First-principles data

Hg5In2S8 in #119 | r2SCAN meta-GGA | theoretical bandgap: 0.74 eV
YCu5 in #216 | r2SCAN meta-GGA | volumetric mass density: 7.95 g/cc | E_coh: 4.10 eV per atom | density of states at the Fermi energy: 0.568 per eV per atom